Within r²SCAN, HfPd2In (P4/mmm) (under uniaxial strain of +0.75% in the [100] direction) is found to have a lowest zone-centre optic mode frequency (negative when imaginary) of 83.47 cm-1. Within PBEsol, Mn5Pd (P-62m) is found to have a lowest zone-centre optic mode frequency (negative when imaginary) of 167.5 cm-1. Within SevenNet-l3i5 (machine-learned potential), AuBSe2 (I-42d) is found to have a lowest zone-centre optic mode frequency (negative when imaginary) of -27.68 cm-1. Cs2RuF6 (P-3m1) was studied in BLYP, where its lowest zone-centre optic mode frequency (negative when imaginary) equals 51.68 cm-1. Within MACE-MPA-0 (machine-learned potential), BeAg2VSe4 (I-4) is found to have a lowest zone-centre optic mode frequency (negative when imaginary) of 35.38 cm-1. Within PET-OMat-S (machine-learned potential), Mg3Cd3Se5Te (P3m1) is found to have a lowest zone-centre optic mode frequency (negative when imaginary) of 10.31 cm-1. Na9PTe3 (Pm-3m) was studied in r²SCAN, where its lowest zone-centre optic mode frequency (negative when imaginary) equals 47.29 cm-1. Within PBEsol, Pb2CdSnSe4 (Cmmm) is found to have a lowest zone-centre optic mode frequency (negative when imaginary) of 27.83 cm-1, a reflectance at 589 nm of 54.61 %, an extinction coefficient at 589 nm of 2.704, a refractive index at 193 nm of 1.060 and an extinction coefficient at 193 nm of 1.550. Within MACE-MPA-0 (machine-learned potential), Ti2Ni3 (Cmcm) is found to have a lowest zone-centre optic mode frequency (negative when imaginary) of 100.5 cm-1. AuPd2SnBi (P3m1) was studied in MACE-MPA-0 (machine-learned potential), where its lowest zone-centre optic mode frequency (negative when imaginary) equals 44.61 cm-1. Within PBEsol, Hf3V3GeSi2 (P-62m) is found to have a lowest zone-centre optic mode frequency (negative when imaginary) of 110.5 cm-1. ScHSSe (Cmc21) was studied in PET-MAD-S 1.6+D3(BJ) (machine-learned potential), where its lowest zone-centre optic mode frequency (negative when imaginary) equals 68.91 cm-1. Fe2Co5Ni (I4/mmm) was studied in PET-OMat-S (machine-learned potential), where its lowest zone-centre optic mode frequency (negative when imaginary) equals 111.1 cm-1. SrCuGe3 (I4mm) was studied in HSE06, where its lowest zone-centre optic mode frequency (negative when imaginary) equals 93.64 cm-1. Within MACE-MPA-0 (machine-learned potential), Sc4ZrSe (C2/c) is found to have a lowest zone-centre optic mode frequency (negative when imaginary) of -47.44 cm-1. Within rev-vdW-DF2, HfSnSe4 (P-3m1) (+2% biaxial strain in the (0001) plane, other dimensions held) is found to have a lowest zone-centre optic mode frequency (negative when imaginary) of 18.80 cm-1. Sc3YGaN5 (Imm2) was studied in PET-MAD-S 1.6 (machine-learned potential), where its lowest zone-centre optic mode frequency (negative when imaginary) equals -99.44 cm-1. Within PBEsol, Nb7Mo (I4/mmm) is found to have a lowest zone-centre optic mode frequency (negative when imaginary) of 111.0 cm-1. Ta2SnO6 (C2/m) was studied in PBEsol, where its lowest zone-centre optic mode frequency (negative when imaginary) equals -72.93 cm-1. Within rVV10, C7H5N3S6 (P-1) is found to have a lowest zone-centre optic mode frequency (negative when imaginary) of 45.29 cm-1. Cd2Mg5S7 (R3m) was studied in PET-OMat-S (machine-learned potential), where its lowest zone-centre optic mode frequency (negative when imaginary) equals 29.24 cm-1. Within PET-OMAD-S (machine-learned potential), Cs2ScCl5 (P4/mmm) is found to have a lowest zone-centre optic mode frequency (negative when imaginary) of 39.53 cm-1. InGa5AsP5 (P3m1) was studied in PET-MAD-S 1.6 (machine-learned potential), where its lowest zone-centre optic mode frequency (negative when imaginary) equals 38.00 cm-1. monoclinic CBr4 (C2/c) was studied in r²SCAN+D3(BJ), where its lowest zone-centre optic mode frequency (negative when imaginary) equals 12.62 cm-1.